DFT results

Pt2Cu [Pnma, no. 62], (001)-oriented surface, 16.2 Å thick film
functional: N12
E_vac − EF: 4.74 eV

V5Al3 [I-4m2], (100) surface, 3.7 Å film
functional: HSE06
E_vac − EF: 4.07 eV

Sc2RhZn [P4/mmm, no. 123], (110)-oriented surface, 9.1 Å thick film
functional: rMS-RPBEl
E_vac − EF: 3.58 eV

YPd2Au8 [C2/m, no. 12], (100)-oriented surface, 7.2 Å thick film
functional: HSE06
E_vac − EF: 4.77 eV

IrPd2Zn5 [I4/mmm, no. 139], (100)-oriented surface, 5.8 Å thick film
functional: HSE06
E_vac − EF: 4.50 eV

Au2Cu [P-62m, no. 189], (10-10)-oriented surface, 19.5 Å thick film
functional: r2SCAN
E_vac − EF: 4.89 eV

Pt3Si [Pnma], (100) surface, 11.0 Å film
functional: PBEsol
E_vac − EF: 5.00 eV

W2P3 [C2/m, no. 12], (100)-oriented surface, 10.4 Å thick film
functional: r2SCAN+D3(BJ)-ATM+SOC
E_vac − EF: 5.45 eV

IrPtGe2 [P2_1/m, no. 11], (010)-oriented surface, 5.5 Å thick film
functional: HISS
E_vac − EF: 4.86 eV

BaCu2Ga5 [Immm], (010) surface, 17.7 Å film
functional: optPBE-vdW
E_vac − EF: 4.08 eV

Sc3Rh [Pnma, no. 62], (100)-oriented surface, 9.8 Å thick film
functional: HSE06
E_vac − EF: 3.16 eV

LiMoOsAl [F-43m], (110) surface, 8.5 Å film
functional: MS-PBEl
E_vac − EF: 3.92 eV

Fe5Ni7 [C2/m], (100) surface, 10.5 Å film
functional: WC
E_vac − EF: 4.44 eV

Sc6AgTe2 [P-62m], (10-10) surface, 20.2 Å film
functional: r2SCAN+rVV10
E_vac − EF: 3.62 eV

MgTi2Ga2 [P4/mbm], (100) surface, 6.9 Å film
functional: r2SCAN
E_vac − EF: 3.77 eV

Ti3Te [Pm-3m, no. 221], (111)-oriented surface, 14.1 Å thick film
functional: r2SCAN
E_vac − EF: 3.80 eV